First-principles data

Compound  Symmetry  Theory  Computed band gap E_g [eV]
ordered Mg0.25Cd0.5Zn0.25S  Pmmm, No. 47  HSE06  1.26